Simulation summary

- BaSiC3 [P6/mmm], dilute O impurity: DFT-r2SCAN ΔH_sol(O on C site) 2.11 eV, ΔH_sol(O on C site) at saturation 7.42 eV, O_C defect relaxation volume ΔV_rel 3.8 Å3
- Sc3Ti3C4 [P-3m1], dilute O impurity: DFT-r2SCAN ΔH_sol(O on C site) -7.72 eV, ΔH_sol(O on C site) at saturation -0.88 eV, O_C defect relaxation volume ΔV_rel -6.0 Å3
- ordered W0.5Mo0.5C [P-6m2], dilute O impurity: DFT-r2SCAN ΔH_sol(O on C site) -2.77 eV, ΔH_sol(O on C site) at saturation 0.36 eV, O_C defect relaxation volume ΔV_rel 0.0 Å3
- KC2Sb [Cmcm], dilute O impurity: DFT-r2SCAN ΔH_sol(O on C site) 3.32 eV, ΔH_sol(O on C site) at saturation 6.41 eV, O_C defect relaxation volume ΔV_rel 0.4 Å3
- Sc4Hf4C7 [P2/m], dilute O impurity: DFT-r2SCAN ΔH_sol(O on C site) -7.74 eV, ΔH_sol(O on C site) at saturation -0.89 eV, O_C defect relaxation volume ΔV_rel -3.5 Å3
- Sc2MgC [P3m1], dilute O impurity: DFT-PBEsol ΔH_sol(O on C site) -7.64 eV, ΔH_sol(O on C site) at saturation -1.08 eV, O_C defect relaxation volume ΔV_rel -9.7 Å3